Simulation summary

Compound & System & Method & Remark & Result \\
\hline
amorphous Si3N4 with 4.3 NH2 and 4.3 NH per nm² & reaction [CHO2]* + MoO2Cl2 → Cl* + [CHO2]MoO2Cl at a full inhibitor layer of HCOOH (bound by HCOOH + NH2* → CHO2* + NH3; 4.3 per nm²), 1.16 nm² cell, gas at 10 Pa & transition-state theory on HSE06-D3(BJ)//r2SCAN+rVV10 & not checked against measurements; from a constrained structure, not a true saddle; its edge-sharing tetrahedra may be unusually reactive; one patch of a glass that a learned potential made; the slab has a lower form; with estimated vibrations & log10 of the net rate per site in s⁻¹ at 250 °C, ignoring competing reactions 0.6; log10 of the net rate per site in s⁻¹ at 400 °C, ignoring competing reactions 1.4; log10 of the net rate per site in s⁻¹ at 550 °C, ignoring competing reactions 1.7 \\
Co(0001), with a full layer of H in fcc hollows & reaction SiMe3(NMe2) → SiMe3* + NMe2* (with further changes of bonds; SiMe3(NMe2) = (dimethylamino)trimethylsilane), 0.84 nm² cell, gas at 10 Pa & transition-state theory on r2SCAN+rVV10 & this method missed its lab check on sticking probabilities; a product has no bond to the surface, and might desorb; another reaction may be faster; other bonds change too; the product can fall back, so it assumes a further step that takes 1 s; with estimated vibrations & log10 of the net rate per site in s⁻¹ at 150 °C, ignoring competing reactions -27.1; log10 of the net rate per site in s⁻¹ at 250 °C, ignoring competing reactions -24.4; log10 of the net rate per site in s⁻¹ at 350 °C, ignoring competing reactions -22.6; log10 of the net rate per site in s⁻¹ at 450 °C, ignoring competing reactions -21.2 \\
Ru(0001) with a (2×2) overlayer of 0.25 ML O in hcp hollow sites & reaction RuCp2 → C10H9Ru* + H* (by C-H scission, on the surface's metal atoms; RuCp2 = bis(cyclopentadienyl)ruthenium), 1.01 nm² surface unit cell, gas-phase pressure of 10 Pa & transition-state theory on rev-vdW-DF2//r2SCAN+rVV10 & this method missed its lab check on sticking probabilities; assumes that the H is carried off & log10 of the net rate per site in s⁻¹ at 150 °C, ignoring competing reactions 4.2; log10 of the net rate per site in s⁻¹ at 250 °C, ignoring competing reactions 4.2; log10 of the net rate per site in s⁻¹ at 350 °C, ignoring competing reactions 4.1; log10 of the net rate per site in s⁻¹ at 450 °C, ignoring competing reactions 4.0 \\
OH-covered Cu2O(100) (5.6 bridging OH per nm²), a model for native Cu oxide & reaction [C4H9S]* + Ru(tmm)(CO)3 → [C4H9S]Ru(tmm)(CO)2* + CO (Ru(tmm)(CO)3 = tricarbonyl(trimethylenemethane)ruthenium) at a full inhibitor layer of butanethiol (bound by BuSH + OH* → C4H9S* + H2O; 5.6 per nm²), 1.43 nm² surface unit cell, gas-phase pressure of 10 Pa & transition-state theory on HSE06-D3(BJ)//r2SCAN+rVV10 & not checked against measurements; from a constrained structure, not a true saddle; the final products' energy is unknown; with estimated vibrations & log10 of the net rate per site in s⁻¹ at 150 °C, ignoring competing reactions -72.1; log10 of the net rate per site in s⁻¹ at 250 °C, ignoring competing reactions -58.5; log10 of the net rate per site in s⁻¹ at 350 °C, ignoring competing reactions -49.2 \\
clean TiN(100) & reaction Ru(dmbd)(CO)3 → Ru(dmbd)(CO)2* + CO* (Ru(dmbd)(CO)3 = tricarbonyl(2,3-dimethylbutadiene)ruthenium) at a full inhibitor layer of acetylacetone (enol) (bound by Hacac → C5H7O2* + ½ H2; 3.4 per nm²), 1.78 nm² surface unit cell, gas-phase pressure of 10 Pa & transition-state theory on optB88-vdW//r2SCAN+rVV10 & not checked against measurements; from a constrained structure, not a true saddle; its electronic state is in doubt; the final products' energy is unknown; with estimated vibrations & log10 of the net rate per site in s⁻¹ at 150 °C, ignoring competing reactions -41.1; log10 of the net rate per site in s⁻¹ at 250 °C, ignoring competing reactions -33.8; log10 of the net rate per site in s⁻¹ at 350 °C, ignoring competing reactions -28.8 \\
clean (111) surface of copper & reaction EtSH → SH* + C2H5* (EtSH = ethanethiol), 0.88 nm² surface unit cell, gas-phase pressure of 10 Pa & transition-state theory on rev-vdW-DF2//r2SCAN+rVV10 & this method missed its lab check on sticking probabilities; the product can fall back, so it assumes a further step that takes 1 s; with estimated vibrations & log10 of the net rate per site in s⁻¹ at 150 °C, ignoring competing reactions -5.5; log10 of the net rate per site in s⁻¹ at 250 °C, ignoring competing reactions -6.9; log10 of the net rate per site in s⁻¹ at 350 °C, ignoring competing reactions -7.8; log10 of the net rate per site in s⁻¹ at 450 °C, ignoring competing reactions -8.5 \\
bare noncrystalline Al2O3 & reaction aniline → NHPh* + H* (by N-H scission), 1.11 nm² surface unit cell, gas-phase pressure of 10 Pa & transition-state theory on ωB97M-V//r2SCAN+rVV10 & r2SCAN+rVV10 missed its lab check on sticking probabilities; one patch of a glass that a learned potential made; the product can fall back, so it assumes a further step that takes 1 s & log10 of the net rate per site in s⁻¹ at 150 °C, ignoring competing reactions 0.2; log10 of the net rate per site in s⁻¹ at 250 °C, ignoring competing reactions 0.3; log10 of the net rate per site in s⁻¹ at 350 °C, ignoring competing reactions 0.2; log10 of the net rate per site in s⁻¹ at 450 °C, ignoring competing reactions -1.2 \\
amorphous SiO2 surface with an OH density of 4.1 nm⁻² & reaction O-H* + MoOF4 → O-MoOF3* + HF at a full inhibitor layer of (dimethylamino)trimethylsilane (bound by SiMe3(NMe2) + H* → SiC3H9* + C2H7N; 2.8 per nm²), less one molecule per cell,, 1.45 nm² surface unit cell, gas-phase pressure of 10 Pa & transition-state theory on rev-vdW-DF2//r2SCAN+rVV10 & not checked against measurements; one patch of a glass that a learned potential made; the slab has a lower form; with estimated vibrations & log10 of the net rate per site in s⁻¹ at 250 °C, ignoring competing reactions -3.0; log10 of the net rate per site in s⁻¹ at 400 °C, ignoring competing reactions -2.3; log10 of the net rate per site in s⁻¹ at 550 °C, ignoring competing reactions -1.9 \\
amorphous HfO2 surface with an OH density of 6.7 nm⁻² & reaction O-[C4H12NSi]* + HfCp2Me2 → O-Hf(C5H5)2Me* + [C4H12NSi]Me (HfCp2Me2 = bis(cyclopentadienyl)dimethylhafnium) at a full inhibitor layer of bis(dimethylamino)dimethylsilane (bound by SiMe2(NMe2)2 + H* → SiC4H12N* + C2H7N; 1.7 per nm²), less one molecule per cell,, 1.19 nm² surface unit cell, gas-phase pressure of 10 Pa & transition-state theory on HSE06-D3(BJ)//r2SCAN+rVV10 & not checked against measurements; an unconfirmed saddle; one patch of a glass that a learned potential made; other bonds change too; with estimated vibrations & log10 of the net rate per site in s⁻¹ at 150 °C, ignoring competing reactions -24.3; log10 of the net rate per site in s⁻¹ at 250 °C, ignoring competing reactions -18.5; log10 of the net rate per site in s⁻¹ at 350 °C, ignoring competing reactions -16.0 \\
clean (110) surface of tungsten & reaction SiH3(NSi2H6) → SiH2(NSi2H6)* + H* at a full inhibitor layer of (dimethylamino)trimethylsilane (bound by SiMe3(NMe2) → SiC5H14N* + ½ H2; 2.0 per nm²), 1.48 nm² surface unit cell, gas-phase pressure of 10 Pa & transition-state theory on rev-vdW-DF2//r2SCAN+rVV10 & not checked against measurements; assumes that the H is carried off; the inhibitors move aside, over an unknown barrier; with estimated vibrations & log10 of the net rate per site in s⁻¹ at 150 °C, ignoring competing reactions 4.4; log10 of the net rate per site in s⁻¹ at 250 °C, ignoring competing reactions 4.3; log10 of the net rate per site in s⁻¹ at 350 °C, ignoring competing reactions 4.3 \\
AlN(0001) with a mixed 3:1 NH2:NH3 termination, one group on every top Al atom & reaction NH2* + aniline → NHPh* + NH3, 1.00 nm² surface unit cell, gas-phase pressure of 10 Pa & transition-state theory on r2SCAN+rVV10 & this method missed its lab check on sticking probabilities; a higher saddle may lie on the way; other bonds change too; the polar slab has an unscreened field; the saddle may be that of another motion & log10 of the net rate per site in s⁻¹ at 150 °C, ignoring competing reactions -16.5; log10 of the net rate per site in s⁻¹ at 250 °C, ignoring competing reactions -13.4; log10 of the net rate per site in s⁻¹ at 350 °C, ignoring competing reactions -11.3; log10 of the net rate per site in s⁻¹ at 450 °C, ignoring competing reactions -9.8 \\
Si(100)-(2×1):Cl with one Cl per dimer atom & reaction Si2H6 → SiH2(SiH3)* + H* (opening one of the surface's Si-Si bonds), 1.18 nm² surface unit cell, gas-phase pressure of 10 Pa & transition-state theory on ωB97M-V//r2SCAN+rVV10 & r2SCAN+rVV10 missed its lab check on sticking probabilities; a higher saddle may lie on the way; a lower, reacted state exists; the product can fall back, so it assumes a further step that takes 1 s; with estimated vibrations & log10 of the net rate per site in s⁻¹ at 150 °C, ignoring competing reactions -24.4; log10 of the net rate per site in s⁻¹ at 250 °C, ignoring competing reactions -19.7; log10 of the net rate per site in s⁻¹ at 350 °C, ignoring competing reactions -17.0; log10 of the net rate per site in s⁻¹ at 450 °C, ignoring competing reactions -16.3 \\
bare C54 TiSi2(001) surface & reaction Mo(NMe2)4 → C8H23MoN4* + H* (by C-H scission; Mo(NMe2)4 = tetrakis(dimethylamido)molybdenum), 1.57 nm² surface unit cell, gas-phase pressure of 10 Pa & transition-state theory on rev-vdW-DF2//r2SCAN+rVV10 & this method missed its lab check on sticking probabilities; assumes that the H is carried off; other bonds change too; the slab has a lower form & log10 of the net rate per site in s⁻¹ at 150 °C, ignoring competing reactions 4.2; log10 of the net rate per site in s⁻¹ at 250 °C, ignoring competing reactions 4.1; log10 of the net rate per site in s⁻¹ at 350 °C, ignoring competing reactions 4.1; log10 of the net rate per site in s⁻¹ at 450 °C, ignoring competing reactions 4.1 \\
amorphous MoO3 slab with a surface OH density of 4.1 per nm², modeling the native oxide on molybdenum & reaction O-H* + Ru(EtCp)2 → O-Ru(EtCp)* + EtCpH (Ru(EtCp)2 = bis(ethylcyclopentadienyl)ruthenium), 1.46 nm² surface unit cell, gas-phase pressure of 10 Pa & transition-state theory on optB88-vdW//r2SCAN+rVV10 & r2SCAN+rVV10 missed its lab check on sticking probabilities; an electron probably moves on adsorption; its electronic state is in doubt; one patch of a glass that a learned potential made; the adsorbed molecule is an ion & log10 of the net rate per site in s⁻¹ at 150 °C, ignoring competing reactions -4.5; log10 of the net rate per site in s⁻¹ at 250 °C, ignoring competing reactions -0.7; log10 of the net rate per site in s⁻¹ at 350 °C, ignoring competing reactions 0.8; log10 of the net rate per site in s⁻¹ at 450 °C, ignoring competing reactions 0.7 \\
amorphous TiO2 surface with an OH density of 4.1 nm⁻² & reaction O-H* + HfCl4 → O-HfCl3* + HCl at a full inhibitor layer of pyridine (bound by pyridine + H* → C5H6N*; 1.4 per nm²), 1.46 nm² surface unit cell, gas-phase pressure of 10 Pa & transition-state theory on optB88-vdW//r2SCAN+rVV10 & not checked against measurements; from a constrained structure, not a true saddle; includes a rearrangement of the surface; one patch of a glass that a learned potential made; the reference layer relaxed to a lower form; with estimated vibrations & log10 of the net rate per site in s⁻¹ at 150 °C, ignoring competing reactions 2.0; log10 of the net rate per site in s⁻¹ at 250 °C, ignoring competing reactions 4.0; log10 of the net rate per site in s⁻¹ at 350 °C, ignoring competing reactions 4.1 \\
OH-covered wurtzite CoO(0001) (5.7 bridging OH/nm²) as a model for the native oxide on Co & reaction O-H* + MoOF4 → O-MoF4(OH)*, 1.40 nm² surface unit cell, gas-phase pressure of 10 Pa & transition-state theory on r2SCAN+rVV10 & this method missed its lab check on sticking probabilities; a higher saddle may lie on the way; includes a rearrangement of the surface; its electronic state is in doubt; other bonds change too; the product can fall back, so it assumes a further step that takes 1 s; with estimated vibrations & log10 of the net rate per site in s⁻¹ at 150 °C, ignoring competing reactions -5.5; log10 of the net rate per site in s⁻¹ at 250 °C, ignoring competing reactions -4.3; log10 of the net rate per site in s⁻¹ at 350 °C, ignoring competing reactions -3.6; log10 of the net rate per site in s⁻¹ at 450 °C, ignoring competing reactions -3.0 \\
clean (110) surface of molybdenum & reaction MoO2Cl2 → MoO2Cl* + Cl* at a full inhibitor layer of bis(dimethylamino)dimethylsilane (bound by SiMe2(NMe2)2 → SiC6H17N2* + ½ H2; 2.0 per nm²), less one molecule per cell,, 1.54 nm² surface unit cell, gas-phase pressure of 10 Pa & transition-state theory on r2SCAN+rVV10 & not checked against measurements; an upper limit; with estimated vibrations & log10 of the net rate per site in s⁻¹ at 250 °C, ignoring competing reactions 4.2; log10 of the net rate per site in s⁻¹ at 400 °C, ignoring competing reactions 4.2; log10 of the net rate per site in s⁻¹ at 550 °C, ignoring competing reactions 4.1 \\
amorphous Ta2O5 with 4.7 OH per nm² & reaction [C5H7O2]* + HfCl4 → Cl* + [C5H7O2]HfCl3* at a full inhibitor layer of acetylacetone (enol) (bound by Hacac + OH* → C5H7O2* + H2O; 3.1 per nm²), less one molecule per cell,, 1.27 nm² cell, gas at 10 Pa & transition-state theory on ωB97M-V//r2SCAN+rVV10 & not checked against measurements; a higher saddle may lie on the way; from a constrained structure, not a true saddle; one patch of a glass that a learned potential made; the product can fall back, so it assumes a further step that takes 1 s; the slab has a lower form; with estimated vibrations & log10 of the net rate per site in s⁻¹ at 150 °C, ignoring competing reactions -19.7; log10 of the net rate per site in s⁻¹ at 250 °C, ignoring competing reactions -15.9; log10 of the net rate per site in s⁻¹ at 350 °C, ignoring competing reactions -13.3 \\